DFT results

| Formula | Symmetry | Method | Result |
|---|---|---|---|
| SrPbTe2 | P4/mmm | r2SCAN shifted to the HSE06 gap + SOC | theoretical absorption onset energy minus bandgap 0.11 eV; direct-transition absorption onset at α = 10 × 10⁴ cm⁻¹ 1.31 eV; absorption coefficient at 589 nm from direct transitions 67 per μm; ideal PCE at 0.5 μm absorber thickness (direct transitions only) 15.2 % |
| AsInSr | P3m1, no. 156 | r2SCAN+rVV10 shifted to the HSE06 gap | theoretical absorption onset energy minus bandgap 0.12 eV; direct-transition absorption onset at α = 10 × 10⁴ cm⁻¹ 1.68 eV; absorption coefficient at 589 nm from direct transitions 17 per μm; ideal PCE at 0.5 μm absorber thickness (direct transitions only) 18.0 % |
| YbAcON | Pca21 | r2SCAN shifted to the HSE06 gap | theoretical absorption onset energy minus bandgap 0.03 eV; direct-transition absorption onset at α = 10 × 10⁴ cm⁻¹ 1.20 eV; absorption coefficient at 589 nm from direct transitions 31 per μm; ideal PCE at 0.5 μm absorber thickness (direct transitions only) 26.9 % |
| O4PdPu | P21/c, no. 14 | r2SCAN shifted to the HSE06 gap | theoretical absorption onset energy minus bandgap 0.17 eV; direct-transition absorption onset at α = 10 × 10⁴ cm⁻¹ 1.97 eV; absorption coefficient at 589 nm from direct transitions 34 per μm; ideal PCE at 0.5 μm absorber thickness (direct transitions only) 20.9 % |
| LiMoO11P2W | Cm, no. 8 | r2SCAN+U shifted to the HSE06 gap | theoretical absorption onset energy minus bandgap 0.23 eV; direct-transition absorption onset at α = 10 × 10⁴ cm⁻¹ 2.75 eV; absorption coefficient at 589 nm from direct transitions 0.00 per μm; ideal PCE at 0.5 μm absorber thickness (direct transitions only) 7.2 % |
| CsMnAmSe3 | Cmcm | r2SCAN+rVV10 shifted to the HSE06 gap | theoretical absorption onset energy minus bandgap 0.04 eV; direct-transition absorption onset at α = 10 × 10⁴ cm⁻¹ 1.53 eV; ideal PCE at 0.5 μm absorber thickness (direct transitions only) 30.8 % |
| BrCl2GeITl2 | I4mm, no. 107 | r2SCAN+rVV10 shifted to the HSE06 gap | theoretical absorption onset energy minus bandgap 0.01 eV; direct-transition absorption onset at α = 10 × 10⁴ cm⁻¹ 2.90 eV; absorption coefficient at 589 nm from direct transitions 8.7 per μm; ideal PCE at 0.5 μm absorber thickness (direct transitions only) 23.7 % |
| CoNa2O4Sr | I-4, no. 82 | r2SCAN+U shifted to the HSE06 gap | theoretical absorption onset energy minus bandgap 0.05 eV; direct-transition absorption onset at α = 10 × 10⁴ cm⁻¹ 3.16 eV; absorption coefficient at 589 nm from direct transitions 0.00 per μm; ideal PCE at 0.5 μm absorber thickness (direct transitions only) 5.5 % |
| Bi2MoO6 | Pbca, no. 61 | r2SCAN shifted to the HSE06 gap | theoretical absorption onset energy minus bandgap 0.54 eV; direct-transition absorption onset at α = 10 × 10⁴ cm⁻¹ 2.90 eV; absorption coefficient at 589 nm from direct transitions 2.8 per μm; ideal PCE at 0.5 μm absorber thickness (direct transitions only) 19.7 % |
| Cu2O2SSeY2 | P4mm, no. 99 | r2SCAN shifted to the HSE06 gap | theoretical absorption onset energy minus bandgap 0.05 eV; direct-transition absorption onset at α = 10 × 10⁴ cm⁻¹ 3.51 eV; absorption coefficient at 589 nm from direct transitions 0.00 per μm; ideal PCE at 0.5 μm absorber thickness (direct transitions only) 10.1 % |
| C3H6BiI2NS2 | C2/c | r2SCAN shifted to the HSE06 gap + SOC | theoretical absorption onset energy minus bandgap 0.05 eV; direct-transition absorption onset at α = 10 × 10⁴ cm⁻¹ 2.65 eV; absorption coefficient at 589 nm from direct transitions 0.00 per μm; ideal PCE at 0.5 μm absorber thickness (direct transitions only) 9.6 % |
| Cs2O5Pu | P4/mmm, no. 123 | r2SCAN shifted to the HSE06 gap + SOC | theoretical absorption onset energy minus bandgap 0.09 eV; direct-transition absorption onset at α = 10 × 10⁴ cm⁻¹ 3.42 eV; absorption coefficient at 589 nm from direct transitions 4.0 per μm; ideal PCE at 0.5 μm absorber thickness (direct transitions only) 18.2 % |
| Br10CoY6 | P-1, no. 2 | r2SCAN+rVV10 shifted to the HSE06 gap | theoretical absorption onset energy minus bandgap 0.07 eV; direct-transition absorption onset at α = 10 × 10⁴ cm⁻¹ 1.64 eV; absorption coefficient at 589 nm from direct transitions 15 per μm; ideal PCE at 0.5 μm absorber thickness (direct transitions only) 21.9 % |
| MoN2 | P-6m2, no. 187 | r2SCAN shifted to the HSE06 gap | theoretical absorption onset energy minus bandgap 0.61 eV; direct-transition absorption onset at α = 10 × 10⁴ cm⁻¹ 2.18 eV; absorption coefficient at 589 nm from direct transitions 9.2 per μm; ideal PCE at 0.5 μm absorber thickness (direct transitions only) 15.8 % |
| CrNbO6Pb | P-31c, no. 163 | r2SCAN+U shifted to the HSE06 gap | theoretical absorption onset energy minus bandgap 0.14 eV; direct-transition absorption onset at α = 10 × 10⁴ cm⁻¹ 2.42 eV; absorption coefficient at 589 nm from direct transitions 0.40 per μm; ideal PCE at 0.5 μm absorber thickness (direct transitions only) 18.5 % |
| Ag3CuIn4Te8 | P-4, no. 81 | r2SCAN+rVV10 shifted to the HSE06 gap | theoretical absorption onset energy minus bandgap 0.05 eV; direct-transition absorption onset at α = 10 × 10⁴ cm⁻¹ 2.01 eV; absorption coefficient at 589 nm from direct transitions 14 per μm; ideal PCE at 0.5 μm absorber thickness (direct transitions only) 29.5 % |